Simulation summary

At the TASK on r2SCAN geometries level, Ge:Sb (Fd-3m, [Sb] = 6.8×10²⁰ cm⁻³, 1.56% of Ge sites) (periodic charge-neutral doping, pristine r2SCAN lattice constants, SOC not included, using the L-valley conduction band edge) (remark: not checked against measurements) shows an electron Fermi energy (EF − Ec) from the unperturbed host band structure at the same carrier concentration of 0.418 eV and a rigid-band density of states at the Fermi level of the undoped host at the same electron concentration of 3e+21 per eV per cm³.